VNO5 (space group P4/nmm, #129)
functional: HSE06+D3
onset of strong absorption (10 per μm): 3.406 eV
reflectance at 589 nm: 12.88 %
refractive index at 589 nm: 2.120
extinction coefficient at 589 nm: 0.000
refractive index at 193 nm: 2.045
extinction coefficient at 193 nm: 0.663

MgCdAgInS4 (space group Cm, #8), +1.8% shear strain between [001] and [010]
functional: DFT-PBEsol
onset of strong absorption (10 per μm): 2.819 eV
reflectance at 589 nm: 21.11 %
refractive index at 589 nm: 2.669
extinction coefficient at 589 nm: 0.264
refractive index at 193 nm: 2.313
extinction coefficient at 193 nm: 1.646

W3Se3S2Te (space group Cm), +4.5% shear strain between [100] and [010]
functional: HSE06+D3
onset of strong absorption (10 per μm): 2.386 eV
reflectance at 589 nm: 35.28 %
refractive index at 589 nm: 3.925
extinction coefficient at 589 nm: 0.038
refractive index at 193 nm: 2.524
extinction coefficient at 193 nm: 2.242

Mg2SnSiN4 (space group I-42m, #121), +1% uniaxial strain along [001], other dimensions held
functional: DSH
onset of strong absorption (10 per μm): 4.681 eV
reflectance at 589 nm: 13.12 %
refractive index at 589 nm: 2.136
extinction coefficient at 589 nm: 0.000
refractive index at 193 nm: 2.783
extinction coefficient at 193 nm: 0.849

InAl5As4P2 (space group P3m1, #156), at 6 GPa
functional: DFT-r2SCAN
onset of strong absorption (10 per μm): 3.337 eV
reflectance at 589 nm: 26.94 %
refractive index at 589 nm: 3.159
extinction coefficient at 589 nm: 0.000
refractive index at 193 nm: 1.682
extinction coefficient at 193 nm: 2.909

BaSr3O8 (space group Pmm2, #25)
functional: GW (G0W0@PBEsol)
onset of strong absorption (10 per μm): 6.757 eV
reflectance at 589 nm: 5.588 %
refractive index at 589 nm: 1.619
extinction coefficient at 589 nm: 0.000
refractive index at 193 nm: 1.795
extinction coefficient at 193 nm: 0.120

Cs4Sn2Cl4IBr3 (space group Amm2, #38)
functional: DFT-r2SCAN
remark: doubtful: the k-mesh, or the interpolation on it, may be too coarse
onset of strong absorption (10 per μm): 2.086 eV
reflectance at 589 nm: 18.85 %
refractive index at 589 nm: 2.406
extinction coefficient at 589 nm: 0.508

H6FeO3F3 (space group R3m, #160)
functional: DFT-PBEsol
remark: not the ground state
onset of strong absorption (10 per μm): 2.421 eV
reflectance at 589 nm: 9.214 %
refractive index at 589 nm: 1.872
extinction coefficient at 589 nm: 0.007
refractive index at 193 nm: 1.527
extinction coefficient at 193 nm: 0.672